formula  case  method  remark  surface stress along the cell's 5.25 Å edge (positive if tensile) [N/m]  surface stress perpendicular to the cell's 5.25 Å edge (positive if tensile) [N/m]  magnitude of the shear surface stress along the cell's 5.25 Å edge [N/m]
vacuum-separated Hf0.5Zr0.5O2 (011) slab containing 8 cation planes and constructed from the non-centrosymmetric orthorhombic structure (space group Pca2_1)  polar axis c, Hf and Zr in alternate planes, with 1 × (O replaced by N on the positive face and O replaced by F on the negative face) per 37 Å² cell  r²SCAN+rVV10  not checked against measurements  -0.34  3.98  0.30
slab model of the monoclinic HfO2 (110) surface (P21/c, free-standing, 8 cation layers)  per face and per 38 Å² cell: 3 O exchanged, each for 2 F  r²SCAN+rVV10  not checked against measurements  -0.61  -1.73  0.44